Simulation summary

Task: estimate the RPBE result for a (210)-oriented LaAg2Cd8Tl surface (space group I4_1/amd, #141) (slab: large) (remark: relaxed again to a volume 9% larger than its try's).
Answer: DFT-RPBE adsorption energy E_ads of H 0.04 eV, CO adsorption energy using the revised PBE functional of Hammer, Hansen and Nørskov -0.59 eV and ΔE(*H) − ΔE(*CO) (GGA-RPBE) 0.63 eV

Q: What does RPBE give for a (113)-oriented Ti3Cu2ZnGa6 surface (space group P4/mmm, #123) (slab: large)?
A: The DFT-RPBE adsorption energy E_ads of H is -0.30 eV.